Calculated properties

| Formula | Space group | Case | Theory | CBM effective mass [m_e] |
|---|---|---|---|---|
| YLuO3 | P3m1 | -1.5% biaxial strain in the (0001) plane | LAK | 0.55 |
| tetragonal Ga2AlPAs2 | I-4m2 | - | PBEsol | 0.08 |
| orthorhombic ordered GeS0.5Se0.5 | Pmn2_1 | +2.4% isotropic strain within the (010) plane | TASK | 0.30 |
| monoclinic InGa3Al2N6 | Cm | +2% [010] uniaxial strain, lateral dimensions fixed | PBE | 0.17 |